First-principles data

Task: estimate the r2SCAN result for a (02-21)-oriented trigonal GaRh2Ge2 surface in P-3m1.
Answer: work function Φ 4.5 eV